{"formula": "a Ge dangling bond (backed by three Ge) near the interface of SiO2 on Ge(001)", "case": "1.1 Å into the Ge from interface 2, total charge 0, reaction: Ge• + H2O → Ge-OH + H", "xc": "HISS", "remark": "one path at one site in one model; the released atom ends up bonded, not free; a higher saddle may be missing; not checked against measurements", "energy at the top of the minimum-energy path relative to the unreacted neutral dangling bond and isolated H₂O [eV]": 1.52}